Calculated properties

formula & symmetry & system & method & remark & result \\
\hline
rock-salt PbPo(001) & - & film 9.9 angstroms in thickness & r2SCAN meta-GGA & - & ionization energy 4.60 eV \\
NaInSe₂(11-20) & R-3m & film 9.9 angstroms in thickness & r2SCAN meta-GGA & - & theoretical band-gap energy 1.45 eV \\
LuB₂C(100) & Pbam & film 13.3 angstroms in thickness & r2SCAN meta-GGA & - & E_vac − EF 3.32 eV \\
SrMg₆Sn₂ & P4/mmm & Sb replacing Sn, substituted fraction x = 1/8 & HISS & doubtful & mean density of states in a window of roughly ±0.4 eV centred on EF 0.300 states/eV per atom \\
MnAu₃(0001) & P6₃/mmc & film 9.4 angstroms in thickness & optPBE-vdW & not the ground state; doubtful & mean density of states in a window of roughly ±0.2 eV centred on EF 0.621 states/eV per atom; DOS spin polarization near EF -36.91 % \\
α-Sn & - & substitutional Br, substituted fraction x = 1/32 & HSE06 hybrid DFT & - & mean density of states in a window of roughly ±0.4 eV centred on EF 0.111 states/eV per atom \\
Sc3Hf2NbN6 & C2/m & (010) surface, 14.1 Å film & HSE06 hybrid DFT & - & E_vac − EF 2.70 eV \\
V₄CrMn₃(110) & P4/mmm & film 4.0 angstroms in thickness & r2SCAN meta-GGA & - & mean density of states in a window of roughly ±0.2 eV centred on EF 1.419 states/eV per atom \\